DFT results

formula & symmetry & system & functional & net spin on the atom (in its Voronoi cell) [electrons] & net s spin on the atom (in its PAW sphere) [electrons] & net p spin on the atom (in its PAW sphere) [electrons] & net d spin on the atom (in its PAW sphere) [electrons] \\
\hline
diamond cubic Si & Fd-3m & Al on Si's site next to In on Si's site, charge -1, spin 1/2, about C3v symmetry, nucleus: Si with 4 Si at 2.35 to 2.36 Å, 7.92 Å from the atom with the most spin, mean of 3 alike & HSE06 & 0.013 & 0.001 & 0.005 & 0.001 \\